{"compound": "LaCoZnGa₂", "space_group": "I4̄m2, tetragonal", "method": "HSEsol", "net moment [μB per atom]": 0.35}
{"compound": "Heusler ScCo₂Sn", "system": "-1.5% biaxial strain parallel to (001)", "method": "r2SCAN+SOC", "net moment [μB per atom]": 0.28, "experiment": "unstrained ScCo2Sn (Fm-3m): saturation moment per atom 0.255 μB (at 4.2 or 5 K)"}